## Ge₄Hf₄NiPdPt₂ (Cm)
HSE06 results
crystallographic density Dx: 11.78 g/cm^3
nearest-neighbor distance averaged over all atoms: 2.573 Å
a: 14.14 Å
cell length b: 4.264 Å
cell parameter along the c axis: 7.402 Å
angle β between the conventional lattice vectors a and c: 99.83 degrees